Calculated properties

## bare Cu(100), O atom (bonded to C; one of 4 alike) of intact adsorbed Mo(CO)6, coverage 0.99 per nm²
PBEsol ΔSCF on r²SCAN+rVV10 geometries results
remark: not checked against measurements; at best metastable, as a reacted form is lower
core-level O 1s binding-energy shift (relative to O bonded to C in gaseous hexacarbonylmolybdenum, after adding the adsorbate-free surface's work function): -2.37 eV

## the reaction CH2CCH* → CH2CC* + H* on Al-terminated Ni2Al3(10-11)
optB88-vdW//rev-vdW-DF2 results
remark: the same calculation in rev-vdW-DF2 missed its lab check
activation barrier from the adsorbed reactant: 1.55 eV

## monoclinic InGaZnO4 [P2/m], complex formed by a W atom occupying an In lattice site and a Zn antisite on the Ga site, cation-ordered structure, In site coordinated by 6 O, average distance 2.19 Å, total magnetic moment 0 μB for q = +2 and 1 μB for q = +1
DD-r²SCAN results
remark: such values missed their lab check
vertical photoionization energy (electron release from charge +1): 2.44 eV
vertical emission energy if radiative (hole capture at charge +1): 1.64 eV
vertical photoionization energy (hole release from charge +2): 4.07 eV

## amorphous InGaZnO_x (In/Ga/Zn molar ratio 1/4/1), Ga atom (neighbours O at 1.85, 1.86 and 1.95 Å; H at 1.61 Å; nearest metal Ga at 3.11 Å; 1.61 Å from the defect) at an O vacancy holding two H (charge +2; as one H on metal and a hydroxyl; the missing O was bonded to 2 Ga and 1 Zn; nearest metals Ga at 1.8 Å, Ga at 1.9 Å, Zn at 2.6 Å, Ga at 2.9 Å and Ga at 3.7 Å)
r2SCAN results
remark: such values missed their lab check; a learned potential made the glass; the sign means little, as η is near 1
quadrupole coupling C_Q of ⁷¹Ga: 18.7 MHz
field-gradient asymmetry η: 0.99

## baddeleyite-type HfO2, complex formed by a F atom occupying an O lattice site and a Si atom occupying a Hf lattice site, charge 0, spin 1/2, on the O site with 3 Hf at a mean 2.08 Å, about C1 symmetry, nucleus: O with 3 Hf at 2.08 to 2.18 Å, 2.44 Å from the atom with the most spin
HSE06 results
principal ¹⁷O hyperfine value (smallest in size): -56.9 MHz
principal ¹⁷O hyperfine value (middle in size): -57.1 MHz
principal ¹⁷O hyperfine value (largest in size): -77.3 MHz
core-polarization part of the isotropic ¹⁷O hyperfine coupling: 4.48 MHz

## wurtzite ZnO [P63mc], Os on Zn's site, charge +1, spin 3/2, about Cs symmetry, nucleus: Zn with 4 O at 1.95 Å, 3.47 Å from the atom with the most spin, mean of 2 alike
r²SCAN on HSE06 geometries results
remark: the ground state is unsure; the isotropic part lacks core polarization
isotropic ⁶⁷Zn hyperfine coupling a: 7.39 MHz
axial ⁶⁷Zn hyperfine coupling b (A∥ = a + 2b): 0.58 MHz

## InGaZnO4 (R3m) with Ti on 4% of the Zn sites (4.9×10²⁰ cm⁻³), crystal with Ga and Zn in separate layers, periodic array of neutral dopants, at the undoped r2SCAN lattice, no spin-orbit coupling
r2SCAN results
remark: not checked against measurements
number of free electrons per dopant: 2

## bare GaAs film surface, (110) orientation, reaction H2O → OH* + H* (dissociative adsorption), 1.35 nm² surface cell
ωB97M-V//r²SCAN+rVV10 results
remark: not checked against measurements
adsorption energy before reaction (negative if bound): -0.93 eV
reaction energy (from the separated reactants to the product): -0.03 eV
reaction energy (from the separated reactants to the product, at the best site found): -0.50 eV

## cubic Mg3CdTe4 [P-43m], Er atom occupying a Cd lattice site, atomically ordered alloy, each species in equilibrium with its pure elemental phase
rev-vdW-DF2 with HSE06 band edges results
remark: the guest's 4f shell is frozen; not checked against measurements
formation energy with Fermi level in mid gap: -1.26 eV
most stable charge with Fermi level in mid gap: 1 e

## HfZrO4 [Pc], S atom occupying an O lattice site, polar orthorhombic phase, Hf and Zr in alternate (001) planes, charge +1, spin 1/2, on the O site with 2 Hf and 1 Zr at a mean 2.11 Å, about C1 symmetry, nucleus: O with 2 Hf at 2.15 to 2.25 Å and 2 Zr at 2.18 to 2.23 Å, 2.88 Å from the atom with the most spin
r²SCAN on HSE06 geometries results
remark: this charge is never the stable one
quadrupole coupling eQVzz/h of ¹⁷O: -1.63 MHz
net spin on the atom (in its Voronoi cell): 0.021 electrons

## zinc-blende GeSi [F-43m], Au atom occupying a Si lattice site, ordered approximant, net defect charge +1 e, 1×10²⁶ defects/m³, e-ph scattering omitted
HSE06 (partly with r²SCAN force constants) + T-matrix and Boltzmann transport results
remark: the same calculation in r2SCAN missed its lab check on dopants that give free carriers; rough, as its electronic state depends on the k-points; the real, disordered material conducts heat much less well; rough, as an atom is too loosely held to be harmonic; the force constants are rough
mean phonon-defect scattering rate (0.5 THz): 13 ns⁻¹
mean phonon-defect scattering rate (1 THz): 180 ns⁻¹
mean phonon-defect scattering rate (1.5 THz): 100 ns⁻¹
mean phonon-defect scattering rate (2 THz): 230 ns⁻¹
mean phonon-defect scattering rate (3 THz): 100 ns⁻¹
mean phonon-defect scattering rate (4 THz): 110 ns⁻¹

## bare In0.5Ga0.5As(110), Si atom (in Cl5Si2; bonded to 2 Cl and Si, and to As of the surface) of reacted Si2Cl6 (split into Cl5Si2 (on As) and Cl (on Ga)), coverage 0.69 per nm²
PBEsol ΔSCF on r²SCAN+rVV10 geometries results
remark: its lab check passed, but had no case like this; the alloy is an ordered stand-in; other products may be lower
core-level Si 2p3/2 binding energy (from the vacuum level of the adsorbate-free surface, calibrated to one measured line): 106.72 eV

## p(2×2) asymmetric-dimer reconstruction of clean Ge(100), surface Ge atom (bonded to 3 Ge, and to Si of the adsorbate; 0.4 Å below the adsorbate-free surface's top heavy atom) beside the adsorbed product of the step SiH2(NEt2)2 → SiH2(NEt2)* + NEt2*, areal coverage of 0.78 per square nanometer
PBEsol ΔSCF on r²SCAN+rVV10 geometries results
remark: its lab check passed, but had no case like this; a 3p hole stands in for the 3d one; the product may have lower forms
core-level Ge 3d5/2 binding energy (from the vacuum level of the adsorbate-free surface, calibrated to one measured line): 33.57 eV
core-level Ge 3d5/2 binding-energy shift (relative to the substrate's own line): -0.25 eV

## gaseous WO2(NH2), name: amidodioxotungsten
binary-encounter-Bethe (BEB) theory on G0W0 levels//ωB97X-D3(BJ) results
remark: not checked against measurements
electron-impact ionization rate coefficient (Maxwellian electrons, kT = 2 eV): 2.3e-16 m³/s
electron-impact ionization rate coefficient (Maxwellian electrons, kT = 3 eV): 2e-15 m³/s
electron-impact ionization rate coefficient (Maxwellian electrons, kT = 5 eV): 1.3e-14 m³/s
electron-impact ionization rate coefficient (Maxwellian electrons, kT = 10 eV): 7e-14 m³/s

## amorphous ternary oxide containing gallium and zinc in a mole ratio of 1 to 2, Ga atom (neighbours O at 1.82, 1.82 and 1.88 Å; H at 1.58 Å; nearest metal Zn at 3.07 Å; 1.58 Å from the defect) at an O vacancy holding one H (charge 0; as H on metal; the missing O was bonded to 2 Ga and 1 Zn; nearest metals Ga at 1.7 Å, Ga at 2.0 Å, Zn at 2.1 Å, Zn at 2.5 Å and Zn at 3.4 Å)
LAK on r²SCAN geometries results
remark: a learned potential made the glass; this form is never the stable one in HSE06
net s spin on the atom (in its PAW sphere): 0.016 electrons
net p spin on the atom (in its PAW sphere): 0.022 electrons
net d spin on the atom (in its PAW sphere): 0.004 electrons

## amorphous InGaZnO_x (In/Ga/Zn molar ratio 2/1/3), O atom (bonded to 2 In and 1 Zn; 2.95 Å from the defect) at interstitial H (charge -1; as H on metal; nearest metals Zn at 1.7 Å, In at 1.8 Å, Zn at 2.7 Å, Zn at 2.8 Å and Zn at 3.0 Å)
r2SCAN results
remark: such values missed their lab check; a learned potential made the glass; usually not the lowest form at this charge; includes a lasting rearrangement of the glass
quadrupole coupling C_Q of ¹⁷O: 4.26 MHz
field-gradient asymmetry η: 0.60

## Ru growth on Ru(10-15) by thermal ALD, half-cycle A: Ru(Me-amd)2(CO)2, half-cycle B: Si2H6, doses: 10 Pa for 2 s then 100 Pa for 10 s, with 5 s purges, Me-amd: N,N'-dimethylacetamidinate
a mean-field microkinetic model on optB88-vdW//rev-vdW-DF2 (worse than guessing on published processes) results
remark: this model missed its lab check; every site acts as a step edge in the model; the precursor already loosens a ligand as it lands; the model has no sink for the precursor's carbon, so any that stays limits growth; saturation is unsure, as dense layers rebuild the surface; self-limited growth, with solid Si3N4 favoured; growth that counts as self-limited may still rise with the dose; the cycles swing, perhaps falsely, and their mean is taken
net Ru growth per cycle (100 °C): 0.54 atoms/nm²

## rhombohedral LaAlO3 [R-3c], Bi atom occupying an Al lattice site, net magnetization 1 μB (q = +1), 0 μB (q = 0)
r2SCAN results
remark: one charge is never the lowest (negative U)
mass-weighted displacement ΔQ between the charge states (+1/0): 4.40 amu^½ Å
largest displacement of an atom between the charge states (+1/0): 0.35 Å

## CH3CH(CH3)OH* → CH3C(CH3)OH* + H* on Mo(110) precovered with 2.9 (CH3)3CN/nm², surface cell area 1.75 nm²
harmonic transition-state theory on RPBE//rev-vdW-DF2 results
remark: may be too fast, as any rise to the separated fragments isn't counted
log10 of the reaction probability per collision from the gas (300 °C, if the layer doesn't block it): -28.2

## AlP (space group F-43m) doped with 3.8×10²⁰ cm⁻³ O occupying 1.56% of the P sublattice, regular array of uncharged dopant atoms, r2SCAN-optimized cell of the undoped host, site point group 3m, spin-orbit effects omitted
r2SCAN results
remark: not checked against measurements; other states lie between the host-like edges
calculated change in the band gap on doping (between the host-like band edges): 0.018 eV

## reaction SiH2I2* → SiHI2* + H* on Si-terminated Mo3Si(110) precovered with 3.0 CO per nm², surface cell area 1.35 nm²
optB88-vdW//rev-vdW-DF2 results
remark: not checked against measurements; it may split as it lands
reaction energy (each species adsorbed separately): -0.34 eV

## AlH2(CH3)* → AlH(CH3)* + H*, Al/Cu-terminated θ-CuAl2(101)
harmonic transition-state theory on optB88-vdW//rev-vdW-DF2 results
remark: the same calculation in rev-vdW-DF2 missed its lab check on barriers
log10 of the forward rate constant in s⁻¹ (200 °C): 10.9
log10 of the forward rate constant in s⁻¹ (300 °C): 11.3
log10 of the forward rate constant in s⁻¹ (400 °C): 11.5
log10 of the backward rate constant in s⁻¹ (300 °C, per site at unit coverages): 10.1
log10 of the reaction probability per collision from the gas (300 °C): 0.0

## trigonal YOF, Ni atom occupying an Y lattice site
r2SCAN results
local moment on the Ni atom (charge 0, in its PAW sphere): 1.92 μB
local moment on the Ni atom (charge -1, in its PAW sphere): 1.68 μB
local moment on the Ni atom (charge -2, in its PAW sphere): 0.96 μB

## bulk solid phase of ZnF2 [P42/mnm], etch reaction ZnF2(s) + 2 PMe3(g) → ZnF2(PMe3)2(g)
r²SCAN+rVV10 results
overall reaction energy per atom removed: 0.73 eV

## amorphous In-Ga-Zn oxide (In:Ga:Zn = 1:3:6), Zn atom (neighbours O at 1.93, 2.00 and 2.05 Å; H at 1.66 Å; nearest metal Zn at 2.92 Å; 1.66 Å from the defect) at an O vacancy holding two H (charge 0; as two H on metals; the missing O was bonded to 4 Zn; nearest metals Zn at 1.8 Å, Zn at 2.1 Å, Zn at 2.4 Å, Zn at 2.8 Å and Ga at 3.4 Å)
r2SCAN results
remark: not checked against measurements; a learned potential made the glass; with the core hole its sign may differ
initial-state Zn 1s binding-energy shift (relative to its element's mean in the defect-free film): 0.56 eV
initial-state Zn 1s binding-energy shift (relative to the same atom without the defect): 0.72 eV

## single Ti adatom on a bare TiO2 anatase (101) slab
rev-vdW-DF2 results
remark: the same calculation in r2SCAN+rVV10 missed its lab check on barriers; the adatom is metastable, as it's lower once it enters or rearranges the surface; it may sink or react before it hops; assumes that the spin changes freely along the path
hopping diffusion barrier in the easiest direction: 1.746 eV

## diffusion of the interstitial C in bulk tetragonal MoSi2
r2SCAN results
remark: this method missed its lab check
migration barrier: 0.52 eV

## orthorhombic HfSi2 [Cmcm], C49 structure with c < a < b, shearing of (010) planes toward [100], other stresses fully relaxed
r2SCAN results
distance between the Hf-Si neighbours that the load stretches most (at 17.5% shear strain): 3.407 Å
distance between the Hf-Si neighbours that the load stretches most (at 21% shear strain): 3.529 Å
distance between the Hf-Si neighbours that the load stretches most (at 22.8% shear strain): 3.595 Å

## Be-doped GaP (F-43m, 6.25% of Ga sites substituted, 1.5×10²¹ cm⁻³), periodically repeated neutral dopants, lattice constants fixed at the undoped r2SCAN values, no SOC
HSE06 on r²SCAN geometries results
remark: not checked against measurements
band velocity relative to the undoped band's (corrected for the array's band folding, at the Fermi surface): 0.99
spectral weight kept by the unfolded band (at the Fermi surface): 98 %
share of the band on Be (at the Fermi surface): 1.5 %
share of the band on the replaced atom before doping (at the Fermi surface): 1.8 %

## amorphous In-Ga-Zn oxide (In:Ga:Zn = 1:3:2), O atom (bonded to 1 Ga and 3 Zn at 1.89 to 2.06 Å), defect-free, quenched sample 8
HSE06 on r²SCAN geometries results
remark: such values missed their lab check; a learned potential made the glass
quadrupole coupling C_Q of ¹⁷O: -2.98 MHz

## the reaction Ru(acac)2(CO)2* → Ru(CH3C(O)CHC(CH2)O)(acac)(CO)2* + H* on Al/Ru-terminated RuAl(110), acac: acetylacetonate
RPBE//rev-vdW-DF2 results
remark: this method puts whole depositions too far uphill
reaction energy (each species adsorbed separately): -0.33 eV

## reaction ZrCpCl* → Zr(Cp)* + Cl* on Si-terminated ZrSi2(021) (axes c < a < b)
optB88-vdW//rev-vdW-DF2 results
remark: this method puts whole depositions too far uphill
reaction energy (each species adsorbed separately): -0.13 eV